{"formula": "Ba2LaRhO6", "sg": "Fm-3m", "case": "(110) surface, 6.0 Å film", "xc": "HSE06", "magnetic moment [Bohr magnetons per atom]": 0.20}
{"formula": "SrPdAs", "sg": "P6₃/mmc, hexagonal", "case": "Ag-on-Pd substitution, 1 in 8", "xc": "r²SCAN", "length of lattice vector a [Å]": 4.308, "lattice parameter c [Å]": 8.920, "mean distance between the dopant and its 3 nearest neighbours [Å]": 2.546, "volume change per atom [%]": 0.651}
{"formula": "Hf₂PtNiSi₂", "sg": "R3m, rhombohedral", "xc": "HSE12s", "calculated Eg^dir [eV]": 1.699, "directional harmonic mean hole mass ⟨1/mh*⟩⁻¹ [m0]": 0.521}
{"formula": "CrPt₅", "sg": "P4/mmm, tetragonal", "xc": "PET-OMat-S (machine-learned potential)", "min. optical phonon freq. at Γ (imag. as negative) [cm⁻¹]": 49.51}
{"formula": "Ta₁₀W₈CoRu", "sg": "I4/mmm, tetragonal", "xc": "HSE06", "calculated band gap Eg [eV]": 0.00}
{"formula": "LaYRh₂Ge₄", "sg": "C2/m, monoclinic", "case": "Pb-on-Ge substitution (site 2 of 3), 1 in 16", "xc": "vdW-DF3-opt2", "electronic DOS in a window of about ±0.4 eV centered on the Fermi energy [states/eV per atom]": 0.440}
{"formula": "HfSnSSe₃", "sg": "Pm, monoclinic", "case": "2D slab, 3 layers", "xc": "rVV10", "cleavage energy Ecl [J/m²]": 0.38}
{"formula": "Ba₅AuAg₄", "sg": "P4/mmm, tetragonal", "case": "(110)-oriented surface, 11.3 Å film", "xc": "PET-MAD-S 1.6 (machine-learned potential)", "surface energy γ [J/m²]": 0.47}
{"formula": "ordered Ga₀.₅Al₀.₅Sb", "sg": "I4̄2d, tetragonal", "case": "(110)-oriented surface, 13.0 Å film", "xc": "LDA", "electron affinity [eV]": 4.17}
{"formula": "Ge₃Si₆C", "sg": "Imm2, orthorhombic", "case": "neutral Si monovacancy (site 4 of 6), 50-atom cell", "xc": "r²SCAN", "avg. 1NN radial relaxation around the defect (+ outward, − inward) [Å]": -0.356, "maximum displacement of a host atom from its unrelaxed position [Å]": 0.485}
{"formula": "Pd5SnGe", "sg": "P4/mmm", "case": "neutral Sn-on-Pd antisite (12-fold site), 28-atom cell", "xc": "PBEsol", "electronic DOS in a window of about ±0.4 eV centered on the Fermi energy [states/eV per atom]": 0.327}
{"formula": "Zr3TiS8", "sg": "R-3m", "case": "sheet, 2 layers", "xc": "HSE06+D3", "electron affinity [eV]": 5.44}